Simulation summary

| compound | symmetry | case | method | average volume per atom [Å³/atom] |
|---|---|---|---|---|
| InSc2LuN4 | No. 47 | - | PET-OMat-S (machine-learned potential) | 12 |
| Sn3Ni2Cu4Sb3 | No. 155 | - | optB86b-vdW | 18 |
| Al3PdSr2 | No. 187 | - | PET-OMat-S (machine-learned potential) | 27 |
| AlV2 | No. 63 | pressure: 6 GPa | HSE | 13 |
| delafossite CuYO2 | No. 166 | - | HSE | 15 |
| GaAl5P5As | Cm | - | r2SCAN+SOC | 21 |
| TaZrSi2Te2 | No. 74 | - | r2SCAN+rVV10 | 22 |
| Al3Ti3Si2C4 | No. 164 | - | AM05 | 12 |
| ordered Ge0.75Si0.25 | No. 115 | pressure: 2 GPa | PET-MAD-S 1.6+D3(BJ) (machine-learned potential) | 21 |
| ordered KTa0.5Nb0.5O3 | No. 44 | - | MACE-MPA-0 (machine-learned potential) | 13 |
| ZnCd4S2Se3 | Imm2 | - | PET-OMat-S (machine-learned potential) | 27 |
| In2C3N6 | No. 155 | - | PET-MAD-S 1.6 (machine-learned potential) | 14 |
| RbCs2AsF6 | No. 225 | ε_[110] = +0.8%, uniaxial | GGA-PBEsol | 21 |
| In4GaAsBi4 | No. 44 | - | r²SCAN | 35 |
| GaB3As3Sb | No. 156 | - | B3LYP | 18 |
| Cu3Hg2S5 | No. 160 | - | GGA-PBEsol | 20 |